Computed values

Q: What does PBEsol give for a neutral vacancy on the aluminum sublattice (V_{Al}) in Al2CoFe (P4/mmm) ((001)-oriented, in-plane biaxial strain of +2.25%, supercell size 32 atoms)?
A: The average DOS within approximately ±0.4 eV of the Fermi level is 0.798 states/eV per atom, the DOS spin polarization near EF is -23.48 %, the net μ_spin per cell is 6.492 μ_B and the largest on-site spin moment is 1.733 μ_B.

Task: estimate the r2SCAN+D3(BJ) result for a neutral vacancy on the selenium sublattice (V_{Se}) (site 5 of 10) in Pt3Se10SnZr (P3m1) (calculated in a cell of 45 atoms).
Answer: average DOS within approximately ±0.4 eV of the Fermi level 0.147 states/eV per atom

Q: What does PBEsol+D3 give for the (100) surface of matlockite-type BaFI (P4/nmm) (4.6 Å film)?
A: The E_surf is 0.40 J/m2.

Q: What does optPBE-vdW give for molybdenum-site gallium (Ga_{Mo}) in IrMo3 (Pm-3n) (1 out of 24)?
A: The substitution energy is 0.02 eV.